## 4H-carborundum (space group P6_3mc), Si_C–Mg_Si, most favourable atomic arrangement for each defect charge
r2SCAN results
remark: not checked against measurements
lowest principal value of the elastic dipole (positive if it expands the crystal) (charge 0): 5.0 eV
middle principal value of the elastic dipole (positive if it expands the crystal) (charge 0): 36.6 eV
highest principal value of the elastic dipole (positive if it expands the crystal) (charge 0): 36.6 eV

## monoclinic HfO2 (space group P21/c), Sr on Hf's site next to Ta on Hf's site, in its lowest form at each charge
r2SCAN results
remark: the supercell may bias an open shell's anisotropy; not checked against measurements
lowest principal value of the elastic dipole (positive if it expands the crystal) (charge 0): 8.4 eV
middle principal value of the elastic dipole (positive if it expands the crystal) (charge 0): 12.3 eV
highest principal value of the elastic dipole (positive if it expands the crystal) (charge 0): 20.6 eV

## MgO (magnesium monoxide), point defect Sb_i, most stable configuration on the diffusion path
r2SCAN results
remark: not checked against measurements
lowest principal value of the elastic dipole (positive if it expands the crystal) (charge -1, Fermi level at the valence band top): 48.1 eV
middle principal value of the elastic dipole (positive if it expands the crystal) (charge -1, Fermi level at the valence band top): 58.9 eV
highest principal value of the elastic dipole (positive if it expands the crystal) (charge -1, Fermi level at the valence band top): 58.9 eV

## ZnSe (zinc monoselenide), V_Zn–V_Se, most favourable atomic arrangement for each defect charge
DD-r2SCAN results
remark: not checked against measurements
lowest principal value of the elastic dipole (positive if it expands the crystal) (charge 0): -0.6 eV
middle principal value of the elastic dipole (positive if it expands the crystal) (charge 0): 1.8 eV
highest principal value of the elastic dipole (positive if it expands the crystal) (charge 0): 1.8 eV

## hexagonal lanthanum sesquioxide, point defect Pd_i, most stable configuration on the diffusion path
HSE06 results
remark: a rival form or path lies close; not checked against measurements
lowest principal value of the elastic dipole (positive if it expands the crystal) (charge +2, Fermi level at the valence band top): 8.5 eV
middle principal value of the elastic dipole (positive if it expands the crystal) (charge +2, Fermi level at the valence band top): 12.3 eV
highest principal value of the elastic dipole (positive if it expands the crystal) (charge +2, Fermi level at the valence band top): 19.4 eV

## α-quartz SiO2 (space group P3221), Zr on Si's site next to interstitial Cu, in its lowest form at each charge
DD-r2SCAN results
remark: the supercell may bias an open shell's anisotropy; not checked against measurements
lowest principal value of the elastic dipole (positive if it expands the crystal) (charge +2, Fermi level at the valence band top): -6.3 eV
middle principal value of the elastic dipole (positive if it expands the crystal) (charge +2, Fermi level at the valence band top): 1.9 eV
highest principal value of the elastic dipole (positive if it expands the crystal) (charge +2, Fermi level at the valence band top): 13.6 eV

## zinc-blende GaAs (space group F-43m), interstitial Ni, in its lowest form at each charge
r2SCAN results
lowest principal value of the elastic dipole (positive if it expands the crystal) (charge 0): 2.3 eV
middle principal value of the elastic dipole (positive if it expands the crystal) (charge 0): 2.3 eV
highest principal value of the elastic dipole (positive if it expands the crystal) (charge 0): 5.3 eV

## monoclinic ZrO2 (space group P21/c), La on Zr's site next to interstitial H, in its lowest form at each charge
r2SCAN results
remark: not checked against measurements
lowest principal value of the elastic dipole (positive if it expands the crystal) (charge -2, Fermi level at the valence band top): 14.6 eV
middle principal value of the elastic dipole (positive if it expands the crystal) (charge -2, Fermi level at the valence band top): 17.1 eV
highest principal value of the elastic dipole (positive if it expands the crystal) (charge -2, Fermi level at the valence band top): 25.7 eV

## AlN (aluminium nitride), H_i–Be_Al, most favourable atomic arrangement for each defect charge
r2SCAN results
remark: not checked against measurements
lowest principal value of the elastic dipole (positive if it expands the crystal) (charge 0): -3.4 eV
middle principal value of the elastic dipole (positive if it expands the crystal) (charge 0): -3.4 eV
highest principal value of the elastic dipole (positive if it expands the crystal) (charge 0): 5.8 eV

## GaN (gallium mononitride), H_i–Mn_Ga, most favourable atomic arrangement for each defect charge
r2SCAN results
remark: the pair may not be bound; not checked against measurements
lowest principal value of the elastic dipole (positive if it expands the crystal) (charge +2, Fermi level at the valence band top): 9.0 eV
middle principal value of the elastic dipole (positive if it expands the crystal) (charge +2, Fermi level at the valence band top): 9.0 eV
highest principal value of the elastic dipole (positive if it expands the crystal) (charge +2, Fermi level at the valence band top): 10.4 eV

## Ge (germanium), point defect Ag_Ge, most favourable atomic arrangement for each defect charge
HSE06 results
remark: the spin is unsure
lowest principal value of the elastic dipole (positive if it expands the crystal) (charge +1, Fermi level at the valence band top): -1.6 eV
middle principal value of the elastic dipole (positive if it expands the crystal) (charge +1, Fermi level at the valence band top): -1.6 eV
highest principal value of the elastic dipole (positive if it expands the crystal) (charge +1, Fermi level at the valence band top): 10.8 eV

## Si (elemental silicon), O_i–S_Si, most favourable atomic arrangement for each defect charge
HSE06 results
lowest principal value of the elastic dipole (positive if it expands the crystal) (charge 0): -7.6 eV
middle principal value of the elastic dipole (positive if it expands the crystal) (charge 0): 1.9 eV
highest principal value of the elastic dipole (positive if it expands the crystal) (charge 0): 12.9 eV

## α-Al2O3 (space group R-3c), C on Al's site next to Ca on Al's site, in its lowest form at each charge
DD-r2SCAN results
remark: not checked against measurements
lowest principal value of the elastic dipole (positive if it expands the crystal) (charge -2, Fermi level at the valence band top): 9.2 eV
middle principal value of the elastic dipole (positive if it expands the crystal) (charge -2, Fermi level at the valence band top): 30.5 eV
highest principal value of the elastic dipole (positive if it expands the crystal) (charge -2, Fermi level at the valence band top): 49.2 eV

## HfSiO4 (space group I41/amd), N on O's site next to interstitial H, in its lowest form at each charge
DD-r2SCAN results
remark: not checked against measurements
lowest principal value of the elastic dipole (positive if it expands the crystal) (charge 0): 2.7 eV
middle principal value of the elastic dipole (positive if it expands the crystal) (charge 0): 4.2 eV
highest principal value of the elastic dipole (positive if it expands the crystal) (charge 0): 7.5 eV

## wurtzite ZnO (space group P63mc), Pd on Zn's site, in its lowest form at each charge
HSEsol results
remark: not checked against measurements
lowest principal value of the elastic dipole (positive if it expands the crystal) (charge +1, Fermi level at the valence band top): 5.5 eV
middle principal value of the elastic dipole (positive if it expands the crystal) (charge +1, Fermi level at the valence band top): 7.0 eV
highest principal value of the elastic dipole (positive if it expands the crystal) (charge +1, Fermi level at the valence band top): 7.0 eV

## sinoite (disilicon dinitride oxide), P_Si–F_O, most favourable atomic arrangement for each defect charge
HSE06 results
remark: not checked against measurements
lowest principal value of the elastic dipole (positive if it expands the crystal) (charge -2, Fermi level at the valence band top): 12.6 eV
middle principal value of the elastic dipole (positive if it expands the crystal) (charge -2, Fermi level at the valence band top): 17.0 eV
highest principal value of the elastic dipole (positive if it expands the crystal) (charge -2, Fermi level at the valence band top): 21.2 eV

## β-trisilicon tetranitride, Si_N–Mg_Si, most favourable atomic arrangement for each defect charge
DD-r2SCAN results
remark: not checked against measurements
lowest principal value of the elastic dipole (positive if it expands the crystal) (charge +3, Fermi level at the valence band top): -13.8 eV
middle principal value of the elastic dipole (positive if it expands the crystal) (charge +3, Fermi level at the valence band top): 1.1 eV
highest principal value of the elastic dipole (positive if it expands the crystal) (charge +3, Fermi level at the valence band top): 16.6 eV

## rutile tin(IV) oxide, vanadium replacing Sn, most favourable atomic arrangement for each defect charge
HSE06 results
remark: the supercell may bias an open shell's anisotropy; not checked against measurements
lowest principal value of the elastic dipole (positive if it expands the crystal) (charge 0): -10.9 eV
middle principal value of the elastic dipole (positive if it expands the crystal) (charge 0): -9.6 eV
highest principal value of the elastic dipole (positive if it expands the crystal) (charge 0): -8.6 eV

## AlAs (aluminium arsenide), V_As–N_As, most stable configuration on the diffusion path
PBEsol results
remark: not checked against measurements
lowest principal value of the elastic dipole (positive if it expands the crystal) (charge -1, Fermi level at the valence band top): -32.1 eV
middle principal value of the elastic dipole (positive if it expands the crystal) (charge -1, Fermi level at the valence band top): -30.2 eV
highest principal value of the elastic dipole (positive if it expands the crystal) (charge -1, Fermi level at the valence band top): -18.6 eV

## HfZrO4 (space group Pc), Ta on Hf's site next to interstitial H, an ordered alloy, in its lowest form at each charge
DD-r2SCAN results
remark: not checked against measurements
lowest principal value of the elastic dipole (positive if it expands the crystal) (charge 0): -4.2 eV
middle principal value of the elastic dipole (positive if it expands the crystal) (charge 0): -1.1 eV
highest principal value of the elastic dipole (positive if it expands the crystal) (charge 0): 0.5 eV

## α-beryllium monoxide, H_i–Li_Be, most favourable atomic arrangement for each defect charge
r2SCAN results
remark: not checked against measurements
lowest principal value of the elastic dipole (positive if it expands the crystal) (charge 0): 7.4 eV
middle principal value of the elastic dipole (positive if it expands the crystal) (charge 0): 10.8 eV
highest principal value of the elastic dipole (positive if it expands the crystal) (charge 0): 10.8 eV

## CuAu-type In0.5Ga0.5As, Zn_Ga–S_As, ordered alloy, ground-state structure in each charge state
r2SCAN results
remark: not checked against measurements
lowest principal value of the elastic dipole (positive if it expands the crystal) (charge 0): -2.4 eV
middle principal value of the elastic dipole (positive if it expands the crystal) (charge 0): -2.2 eV
highest principal value of the elastic dipole (positive if it expands the crystal) (charge 0): -1.3 eV

## fluorite calcium difluoride, V_Ca–Ni_Ca, most stable configuration on the diffusion path
r2SCAN results
remark: a rival form or path lies close; the supercell may bias an open shell's anisotropy; not checked against measurements
lowest principal value of the elastic dipole (positive if it expands the crystal) (charge -2, Fermi level at the valence band top): 0.9 eV
middle principal value of the elastic dipole (positive if it expands the crystal) (charge -2, Fermi level at the valence band top): 4.9 eV
highest principal value of the elastic dipole (positive if it expands the crystal) (charge -2, Fermi level at the valence band top): 10.1 eV